{"compound": "a-Ga-Zn-O (cation ratio Ga:Zn = 1:1)", "system": "36 Zn atoms, melt-quench model no. 7, without defects", "method": "r2SCAN with semicore states", "remark": "such values missed their lab check; a learned potential made the glass", "average absolute nuclear quadrupole coupling constant C_Q of ⁶⁷Zn across all sites [MHz]": 22.8, "average absolute nuclear quadrupole coupling constant (C_Q) of ⁶⁷Zn for the 30 sites with 4-fold oxygen coordination [MHz]": 23.8, "average absolute nuclear quadrupole coupling constant (C_Q) of ⁶⁷Zn for the 6 sites with 5-fold oxygen coordination [MHz]": 18.0}